Compound, Symmetry, Theory, Cell volume per atom [Å^3/atom]
Lu₃Al₃V₂O₁₂, Ia3̄d, r2SCAN, 11
La₂Zr₄Al₃C₃, C2/m, r2SCAN, 19
Ga₄Si₃P₃N₁₃, P4̄3n, PBEsol, 11
Zn2Mn3O8, R-3m, r²SCAN+U, 10